DFT results

PBEsol+DMFT predicts that Y2FeAl5Ga (I4mm, tetragonal) has a maximum long-time d-shell magnetic moment in the paramagnetic phase of 0.819 μB, a highest instantaneous on-site magnetic moment of the d electrons of 1.777 μB and a quasiparticle mass renormalisation of 1.571.

PBEsol+DMFT predicts that CaNi2P4 (Fddd) has a maximum long-time d-shell magnetic moment in the paramagnetic phase of 0.068 μB, a highest instantaneous on-site magnetic moment of the d electrons of 0.966 μB and a quasiparticle mass renormalisation of 1.160.

PBEsol+DMFT gives the (110) surface of MgCo3Al2 (P4/mmm) (4.0 Å film) a maximum long-time d-shell magnetic moment in the paramagnetic phase of 0.743 μB, a highest instantaneous on-site magnetic moment of the d electrons of 1.487 μB and a quasiparticle mass renormalisation of 2.278.

PBEsol+DMFT predicts that Ba2CaRuO6 (I4/m, tetragonal) (remark: not the ground state) has a maximum long-time d-shell magnetic moment in the paramagnetic phase of 1.364 μB and a highest instantaneous on-site magnetic moment of the d electrons of 2.064 μB.

PBEsol+DMFT predicts that Ba2CuO2F2 (I4/mmm, tetragonal) has a maximum long-time d-shell magnetic moment in the paramagnetic phase of 0.782 μB and a highest instantaneous on-site magnetic moment of the d electrons of 0.910 μB.

PBEsol+DMFT gives Ga at the Si position (GaSi) in Fe5Al2Si (Fmmm, orthorhombic) (1 out of 4) a maximum long-time d-shell magnetic moment in the paramagnetic phase of 2.051 μB and a highest instantaneous on-site magnetic moment of the d electrons of 2.424 μB.

PBEsol+DMFT gives a (110) slab of FeIr4Zn (thickness t ≈ 8 Å) (remark: not the ground state) a maximum long-time d-shell magnetic moment in the paramagnetic phase of 2.192 μB and a highest instantaneous on-site magnetic moment of the d electrons of 2.598 μB.

PBEsol+DMFT predicts that MnFe3Co2 (100) (Cmmm, orthorhombic) (7.9 Å thick film) has a maximum long-time d-shell magnetic moment in the paramagnetic phase of 3.799 μB and a highest instantaneous on-site magnetic moment of the d electrons of 3.907 μB.

PBEsol+DMFT predicts that VWAsP (100) (Pmn2_1, orthorhombic) (9.8 Å thick film) has a maximum long-time d-shell magnetic moment in the paramagnetic phase of 0.625 μB, a highest instantaneous on-site magnetic moment of the d electrons of 1.997 μB and a quasiparticle mass renormalisation of 1.279.

PBEsol+DMFT predicts that CrGaB2O6 (R-3, rhombohedral) has a maximum long-time d-shell magnetic moment in the paramagnetic phase of 2.971 μB and a highest instantaneous on-site magnetic moment of the d electrons of 3.099 μB.

PBEsol+DMFT gives Al at the Fe position (AlFe) in MgFeC2O6 (R-3, rhombohedral) (1 out of 4) a maximum long-time d-shell magnetic moment in the paramagnetic phase of 3.874 μB and a highest instantaneous on-site magnetic moment of the d electrons of 3.892 μB.

PBEsol+DMFT gives Ti2W2CN (I-4m2, tetragonal) a maximum long-time d-shell magnetic moment in the paramagnetic phase of 0.120 μB, a highest instantaneous on-site magnetic moment of the d electrons of 1.560 μB and a quasiparticle mass renormalisation of 1.100.

PBEsol+DMFT gives a neutral F vacancy in AgCu2BiF8 (I422) (24-atom cell) a maximum long-time d-shell magnetic moment in the paramagnetic phase of 0.969 μB and a highest instantaneous on-site magnetic moment of the d electrons of 0.990 μB.

PBEsol+DMFT gives Hf2CrB6 (10-10) (P6/mmm, hexagonal) (18.4 Å thick film) a maximum long-time d-shell magnetic moment in the paramagnetic phase of 1.342 μB and a highest instantaneous on-site magnetic moment of the d electrons of 2.305 μB.

PBEsol+DMFT gives CaFeGe2O6 (C2/c) a maximum long-time d-shell magnetic moment in the paramagnetic phase of 3.856 μB and a highest instantaneous on-site magnetic moment of the d electrons of 3.875 μB.

PBEsol+DMFT predicts that TiMnRuSi (F-43m) has a maximum long-time d-shell magnetic moment in the paramagnetic phase of 0.804 μB and a highest instantaneous on-site magnetic moment of the d electrons of 2.018 μB.

PBEsol+DMFT predicts that a neutral Co monovacancy (VCo) in MgLa2CoC (P4/mmm, tetragonal) (30 atoms/cell) has a maximum long-time d-shell magnetic moment in the paramagnetic phase of 0.240 μB and a highest instantaneous on-site magnetic moment of the d electrons of 1.511 μB.

PBEsol+DMFT predicts that ScTiAl6 (P4/mmm, tetragonal) has a maximum long-time d-shell magnetic moment in the paramagnetic phase of 0.151 μB and a highest instantaneous on-site magnetic moment of the d electrons of 1.654 μB.

PBEsol+DMFT gives TaVPt6 (P4/mmm, tetragonal) a maximum long-time d-shell magnetic moment in the paramagnetic phase of 2.229 μB and a highest instantaneous on-site magnetic moment of the d electrons of 2.651 μB.

PBEsol+DMFT predicts that a neutral Y vacancy (site 2 of 2) in YNiB4 (I4/mmm) (24-atom cell) has a maximum long-time d-shell magnetic moment in the paramagnetic phase of 0.053 μB and a highest instantaneous on-site magnetic moment of the d electrons of 1.061 μB.

PBEsol+DMFT gives Fe5Ni6Ge (001) (Immm, orthorhombic) (5.2 Å thick film) a maximum long-time d-shell magnetic moment in the paramagnetic phase of 2.722 μB and a highest instantaneous on-site magnetic moment of the d electrons of 2.869 μB.

PBEsol+DMFT predicts that MoRuGe (P-6m2, hexagonal) has a maximum long-time d-shell magnetic moment in the paramagnetic phase of 0.100 μB, a highest instantaneous on-site magnetic moment of the d electrons of 1.783 μB and a quasiparticle mass renormalisation of 1.134.

PBEsol+DMFT predicts that a sheet of VTe2H (R3m) (1 layer) has a maximum long-time d-shell magnetic moment in the paramagnetic phase of 0.000 μB and a highest instantaneous on-site magnetic moment of the d electrons of 1.809 μB.

PBEsol+DMFT gives MnRh5In4 (P4/mmm, tetragonal) a maximum long-time d-shell magnetic moment in the paramagnetic phase of 3.969 μB and a highest instantaneous on-site magnetic moment of the d electrons of 4.072 μB.

PBEsol+DMFT predicts that Ti2CPb (C2/m, monoclinic) has a maximum long-time d-shell magnetic moment in the paramagnetic phase of 0.131 μB, a highest instantaneous on-site magnetic moment of the d electrons of 1.580 μB and a quasiparticle mass renormalisation of 1.142.

PBEsol+DMFT predicts that FeCo3 (P-3m1) has a maximum long-time d-shell magnetic moment in the paramagnetic phase of 0.636 μB and a highest instantaneous on-site magnetic moment of the d electrons of 1.892 μB.

PBEsol+DMFT predicts that MnAuAg (I4mm, tetragonal) has a maximum long-time d-shell magnetic moment in the paramagnetic phase of 3.892 μB and a highest instantaneous on-site magnetic moment of the d electrons of 3.971 μB.

PBEsol+DMFT predicts that a neutral Sn monovacancy (VSn) (14-fold site) in martensitic NbCo2Sn (32 atoms/cell) has a maximum long-time d-shell magnetic moment in the paramagnetic phase of 0.568 μB and a highest instantaneous on-site magnetic moment of the d electrons of 1.728 μB.

PBEsol+DMFT predicts that TiAu5Zn4 (P4/mmm, tetragonal) has a maximum long-time d-shell magnetic moment in the paramagnetic phase of 0.580 μB, a highest instantaneous on-site magnetic moment of the d electrons of 1.749 μB and a quasiparticle mass renormalisation of 1.361.

PBEsol+DMFT predicts that Mg at the Al position (MgAl) in D03 Fe3Al (1 out of 8) has a maximum long-time d-shell magnetic moment in the paramagnetic phase of 2.196 μB and a highest instantaneous on-site magnetic moment of the d electrons of 2.528 μB.

PBEsol+DMFT gives Rh at the Nb position (RhNb) in NbO (Pm-3m, cubic) (8.33% Rh substitution) a maximum long-time d-shell magnetic moment in the paramagnetic phase of 0.922 μB and a highest instantaneous on-site magnetic moment of the d electrons of 1.583 μB.

PBEsol+DMFT predicts that Nb substituting for Co in CsCl-type CoSi (Pm-3m) (6.25% Nb) has a maximum long-time d-shell magnetic moment in the paramagnetic phase of 0.367 μB and a highest instantaneous on-site magnetic moment of the d electrons of 1.669 μB.